Computed values

| formula | system | method | remark | activation barrier [eV] | reverse barrier (from the adsorbed products) [eV] | overall barrier (largest rise from any state to a later one, desorption included) [eV] |
|---|---|---|---|---|---|---|
| amorphous SiO₂ surface with an OH density of 4.1 nm⁻² | reaction O-H* + O-Sb(NMe2)2* → (O)2Sb(NMe2)* + HNMe2 (later ligand exchange; following O-H* + Sb(NMe2)3 → O-Sb(NMe2)2* + HNMe2; the grafted Sb is bonded to one O of the surface), 1.45 nm² surface cell | r²SCAN+rVV10 | this method missed its lab check on barriers; may be largely strain; one patch of a glass that a learned potential made | 0.22 | 0.25 | 0.85 |